hydroxylated bixbyite In2O3(111), with 3.4 bridging OH per nm², In atom (in C2H6InO3; bonded to 2 C, and to 2 O of the surface) of the adsorbed product of the step O-InMe2* + O3 → O-InMe(CH2-OOOH)* (earlier: InMe3 binds at O-H and loses Me as CH4), coverage 0.56 per nm²; HSE06 ΔSCF on r2SCAN+rVV10 geometries (remark: its lab check passed, but had no case like this; the product may have lower forms); In 3d5/2 BE shift from the substrate signal: 1.00 eV